Simulation summary

HLE17 gives cobalt selenide (CoSe) (space group P6<sub>3</sub>/mmc) a density of states within about 0.2 eV of the Fermi energy of 0.703 states/eV per atom and an average v<sub>F</sub> of 3.487 10⁵ m/s.

LDA predicts that calcium platinum gallium oxide (Ca<sub>2</sub>PtGaO<sub>6</sub>) (space group R-3) has a calculated electronic band gap of 0.00 eV.

HSEsol predicts that Mg<sub>5</sub>ZnS<sub>2</sub>Te<sub>4</sub> (space group P3m1) (remark: without LO-TO splitting) has an ω<sub>max</sub>(Γ) of 379 cm-1.

mBEEF gives FrBe<sub>2</sub>BO<sub>3</sub>F<sub>2</sub> (space group R32) a calculated lowest direct bandgap of 6.330 eV.